Crystal & Case & Method & Wiberg bond index between La and the ligand's phenolic O & Minimum lanthanum–water Wiberg bond index & Highest Wiberg bond index (WBI) between La and a coordinated water molecule \\
\hline
[La(C$_6$H$_5$O$_2$)(H$_2$O)$_8$]2+ cation in aqueous media & tricapped trigonal prismatic, singlet, ligand bound by 1 phenolic O, protonated at phenolic O; ligand, in any protonation state: catecholate & ωB97M-V/SMD//B3LYP-D4 with no outer waters & 0.44 & 0.16 & 0.25 \\